Calculated properties

Li6SiWTe8 (P-42m) (biaxially strained by +1.6% in the (001) plane) was studied in PET-MAD-S 1.6 (machine-learned potential), where its energy relative to the unstrained cell equals 0.969 meV/atom and its mean in-plane stress, positive in tension equals 0.269 GPa. Within PBEsol, antifluorite Rb2S (Fm-3m) (-2% biaxial strain in the (001) plane) is found to have an energy relative to the unstrained cell of 3.857 meV/atom and a mean in-plane stress, positive in tension of -0.840 GPa. Within PET-MAD-S 1.6+D3(BJ) (machine-learned potential), Bi4AsTe4Cl (C2/m) (biaxially strained by -2% in the (100) plane) is found to have an energy relative to the unstrained cell of 5.012 meV/atom and a mean in-plane stress, positive in tension of -1.246 GPa. NbVO5 (Cm) (biaxially strained by +1.5% in the (001) plane) was studied in PET-OMAD-S (machine-learned potential), where its energy relative to the unstrained cell equals 5.577 meV/atom and its mean in-plane stress, positive in tension equals 4.587 GPa. Within Stillinger-Weber (force field), Cd6S2Se3Te (P31m) (+1.2% axial strain in the [0001] direction) is found to have an energy relative to the unstrained cell of 1.097 meV/atom and a uniaxial stress, positive in tension of 1.062 GPa. Within EAM (force field), Ni2AgCu3 (Pm) (+2.4% equibiaxial strain in (001), other strain components zero) is found to have an energy relative to the unstrained cell of 11.59 meV/atom and a mean in-plane stress, positive in tension of 5.682 GPa. Within PBEsol, spinel zinc gallium oxide (+2% axial strain in the [111] direction) is found to have an energy relative to the unstrained cell of 3.210 meV/atom and a uniaxial stress, positive in tension of 5.675 GPa. CoNiSi4 (R-3m) (+4.5% axial strain in the [0001] direction) was studied in MACE-MPA-0 (machine-learned potential), where its energy relative to the unstrained cell equals 16.25 meV/atom and its uniaxial stress, positive in tension equals 8.161 GPa. ordered Cd0.5Hg0.5S (R3m) (+1% [11-20] uniaxial strain, lateral dimensions fixed) was studied in PET-MAD-S 1.6 (machine-learned potential), where its energy relative to the unstrained cell equals 0.720 meV/atom and its uniaxial stress, positive in tension equals 0.841 GPa. Within PET-OMat-S (machine-learned potential), Cd3PSb (Pmm2) (biaxially strained by +0.5% in the (001) plane) is found to have an energy relative to the unstrained cell of 0.256 meV/atom and a mean in-plane stress, positive in tension of 0.289 GPa. ordered In0.75Ga0.25N (C2/m) (biaxially strained by +1.6% in the (001) plane) was studied in PBEsol, where its energy relative to the unstrained cell equals 6.029 meV/atom and its mean in-plane stress, positive in tension equals 5.125 GPa. Within r2SCAN, beta-trigermanium tetranitride (-1.6% axial strain in the [0001] direction) is found to have an energy relative to the unstrained cell of 4.021 meV/atom and a uniaxial stress, positive in tension of -6.609 GPa. GeSiN2O (P21) (+1% axial strain in the [010] direction) was studied in PET-OMAD-S (machine-learned potential), where its energy relative to the unstrained cell equals 1.074 meV/atom and its uniaxial stress, positive in tension equals 2.658 GPa. NiAuSn8 (C222) (+2% biaxial strain in the (001) plane, other dimensions held) was studied in LDA (remark: doubtful), where its energy relative to the unstrained cell equals 9.258 meV/atom. zinc-blende aluminum monophosphide (+1.2% axial strain in the [110] direction) was studied in PET-OMat-S+D3(BJ) (machine-learned potential), where its energy relative to the unstrained cell equals 1.054 meV/atom and its uniaxial stress, positive in tension equals 1.415 GPa. Within PET-OMAD-S (machine-learned potential), ordered Ge0.25Si0.75 (P2/m) (+1% axial strain in the [100] direction) is found to have an energy relative to the unstrained cell of 1.040 meV/atom and a uniaxial stress, positive in tension of 1.624 GPa. Ge2SiC (Cm) (+3% uniaxial strain along [001]) was studied in PET-MAD-S 1.6 (machine-learned potential), where its energy relative to the unstrained cell equals 8.511 meV/atom and its uniaxial stress, positive in tension equals 5.544 GPa. Within non-SCC DFTB (tight binding), high quartz (silicon(IV) oxide) (-2% axial strain in the [11-20] direction) is found to have an energy relative to the unstrained cell of 1.987 meV/atom and a uniaxial stress, positive in tension of -2.410 GPa. Within PET-OMAD-S (machine-learned potential), Ti2NF2Cl (Pmmm) (-2% axial strain in the [010] direction) is found to have an energy relative to the unstrained cell of 5.679 meV/atom and a uniaxial stress, positive in tension of -6.757 GPa. Within PET-OMAD-S (machine-learned potential), AgReO4 (I41/a) (+2.4% biaxial strain in the (100) plane) is found to have an energy relative to the unstrained cell of 2.939 meV/atom and a mean in-plane stress, positive in tension of 1.368 GPa. Within PBE+D3(BJ), tetradymite-type Sb2SeTe2 (+1.5% equibiaxial strain in (0001), other strain components zero) is found to have an energy relative to the unstrained cell of 4.224 meV/atom and a mean in-plane stress, positive in tension of 1.506 GPa. A sheet of ZrTe2 (-1.5% biaxial strain in its plane) was studied in PET-OMAD-S (machine-learned potential), where its energy relative to the unstrained cell equals 3.208 meV/atom and its mean in-plane stress, positive in tension equals -0.856 N/m. ordered Hf0.5Zr0.5O2 (Pc) (+1.5% equibiaxial strain in (100), other strain components zero) was studied in SevenNet-l3i5 (machine-learned potential), where its energy relative to the unstrained cell equals 6.371 meV/atom and its mean in-plane stress, positive in tension equals 5.361 GPa. Within PET-OMAD-S (machine-learned potential), ordered Zn0.5Cd0.5Se0.5Te0.5 (P3m1) (biaxially strained by -1% in the (11-20) plane) is found to have an energy relative to the unstrained cell of 1.343 meV/atom and a mean in-plane stress, positive in tension of -0.769 GPa. Within SevenNet-0 (machine-learned potential), In2GeSiO7 (Cm) (+2% equibiaxial strain in (001), other strain components zero) is found to have an energy relative to the unstrained cell of 9.203 meV/atom and a mean in-plane stress, positive in tension of 5.507 GPa. Ge5Si7 (P3m1) (+2% [1-100] uniaxial strain, lateral dimensions fixed) was studied in PET-OMAD-S (machine-learned potential), where its energy relative to the unstrained cell equals 3.795 meV/atom and its uniaxial stress, positive in tension equals 2.833 GPa. Within MACE-MPA-0+D3(BJ) (machine-learned potential), caesium silver indium chloride double perovskite (Fm-3m) (-1% axial strain in the [111] direction) is found to have an energy relative to the unstrained cell of 0.253 meV/atom and a uniaxial stress, positive in tension of -0.282 GPa. YRu2RhSi2 (Cmmm) ([100]–[001] shear strain: +1.12%) was studied in PET-OMat-S (machine-learned potential), where its energy relative to the unstrained cell equals 0.691 meV/atom and its shear stress equals 1.215 GPa. Within PBE, ordered Hf0.75Zr0.25O2 (P-4m2) (biaxially strained by +2.4% in the (001) plane) is found to have an energy relative to the unstrained cell of 21.35 meV/atom and a mean in-plane stress, positive in tension of 12.45 GPa. Within PBE, PtPdSi (F-43m) (biaxially strained by -1.5% in the (001) plane) (remark: doubtful) is found to have an energy relative to the unstrained cell of 0.143 meV/atom. Within MEAM (force field), PdNi7 (P2/m) (biaxially strained by -1.5% in the (001) plane) is found to have an energy relative to the unstrained cell of 6.753 meV/atom and a mean in-plane stress, positive in tension of -6.529 GPa. Within EAM (force field), AgAu2 (Cmcm) (biaxially strained by -0.5% in the (001) plane) is found to have an energy relative to the unstrained cell of 0.242 meV/atom and a mean in-plane stress, positive in tension of -0.468 GPa.